crystal	space group	case	method	remark	formation energy [eV/atom]
VGe2Sb	R3m	-	revTPSS	-	0.14
orthorhombic NiCo3Si8	Cmmm, no. 65	-	PBEsol	-	-0.58
monoclinic Au2In2O3Te3	C2, no. 5	-	r²SCAN	doubtful: it includes the strain energy of another functional's geometry	-0.56
orthorhombic WHfO5	Pmn2_1, no. 31	-	r²SCAN	doubtful: it includes the strain energy of another functional's geometry	-2.84
trigonal Pb2GeSe3	P-3m1, no. 164	P-3m1 ordering, 17% unlike pairs	PET-MAD-S 1.6 (machine-learned potential)	-	-0.48
IrCo7	Fmmm	-	rev-vdW-DF2	doubtful: it includes the strain energy of another functional's geometry	0.04
ScLiH2F2	R3m	-	PBE+D3(BJ)	-	-1.90
hexagonal Al2SbCl	P-6m2, no. 187	-	LDA	-	-0.13
InAuSb2	P3m1	-	PBE	-	0.17
TiSiGe	F222	-	MACE-MPA-0 (machine-learned potential)	-	-0.46
rhombohedral SbScSe2Te	R3m, no. 160	-	PET-OMAD-S+D3(BJ) (machine-learned potential)	-	-0.80
trigonal Al6CoNi3	P3m1, no. 156	-	PET-OMat-S (machine-learned potential)	-	-0.57
NbW3Se4Te4	Pm	-	r²SCAN+rVV10	doubtful: it includes the strain energy of another functional's geometry	-0.39
tetragonal SnLi2BaSe4	P-42_1m, no. 113	-	PBE	-	-0.93
tetragonal PtRuZrSi2	I-4m2, no. 119	-	PBE	-	-0.86
trigonal CoMnTl2Br6	P-3m1, no. 164	-	PET-OMat-S (machine-learned potential)	-	-0.81
hexagonal SbNbC2	P6_3mc, no. 186	-	PBEsol	doubtful: it relaxed to a cell whose proportions differ from the given one's by over 8%	0.80
YFeSi2O7	C2	-	PBE+U	-	-3.10
CuAu-ordered GaAlAs2	P-4m2	-	LDA	-	-0.41
cubic GaMn3	Pm-3n, no. 223	-	PW91	not the ground state; doubtful: it includes the strain energy of another functional's geometry	0.02
hexagonal TiTaS2Te2	P-6m2, no. 187	-	r²SCAN+D3(BJ)	-	-0.91
cubic Cu2Fe	Fm-3m, no. 225	-	PBE	-	0.64
tetragonal GeBi2Se2Te2	I-4m2, no. 119	-	r²SCAN	-	-0.11
tetragonal Sn3STe2	I4/mmm, no. 139	-	rSCAN	-	-0.26